Simulation summary

According to G0W0 with spin-orbit coupling, PbMg₁₅Te₁₆ (space group I-43m) has a theoretical band gap of 2.81 eV.
At the r2SCAN+rVV10 level, LaSnAsO (space group P-3m1) shows a theoretical band gap of 0.36 eV.